First-principles data

compound, system, functional, remark, "formation energy at the metal gate Fermi level, chemical potential from N₂ molecules [eV]"
N interstitial in a TiN(001)/amorphous Ta₂O₅/TiN(001) stack containing 5.2 additional O per nm², "0.8 Å from the outermost atomic plane of the electrode at interface 1, 8.6×10¹³ cm⁻²", r2SCAN, one site in one model; not checked against measurements, 1.92